First-principles data

According to TASK, a silicon vacancy near the interface of SiO2 with the (001) surface of relaxed Si0.25Ge0.75 (1.0 Å into the Si0.25Ge0.75 from interface 1, at a site bonded to 1 Ge + 1 O + 2 Si) (remark: one site in one model; one charge is only metastable; a nearby site is lower; a lower state of another sort isn't counted; includes a wider rearrangement of the stack; its rebonding leaves an atom further out short of a bond; the same calculation in HSE06 missed its lab check) has a trap energy ET − EV for the +1/0 transition, with respect to the Si0.25Ge0.75 valence band of -0.53 eV.